Crystal	Space group	Functional	Remark	E_f [eV/atom]	measured
Zr3Al2O	P4132	MACE-MPA-0 (machine-learned potential)	-	-1.19	-
B1 Ni1	I4_1/amd	r2SCAN	-	-0.23	B1 Ni1 (orthorhombic, Cmcm): formation enthalpy = -46.4 kJ/mol (298 K)
Ag3 Au1 In8	P422	r2SCAN	-	-0.09	-
Pb2SnS2Te	P-3m1	r2SCAN	-	-0.50	-
Bi1 Ge1 Y1	Cmcm	PBEsol	-	-0.65	-
Ba1 Cd2 Cs2 S4	C2/m	PET-OMAD-S (machine-learned potential)	-	-1.20	-
Br3 Ca3 P1	Pm-3m	r2SCAN	-	-2.11	-
In1 Rh3	Pmmn	rMS-RPBEl	doubtful: it includes the strain energy of another functional's geometry	-0.13	-